First-principles data

When CdC6O4N10H8 [C2/c, #15] is calculated with r²SCAN+rVV10, the magnetic moment per atom is 0.00 Bohr magnetons per atom.